DFT results

PBEsol+D3(BJ) predicts that delafossite CuInO2 (R-3m) (+3.6% shear strain between [11-20] and [1-100]) has an E_strain of 2.816 meV per atom and a stress in shear of 1.852 GPa. HSE06 hybrid DFT predicts that In6AlP7 (I-4m2) has a computed minimum direct band gap of 1.645 eV.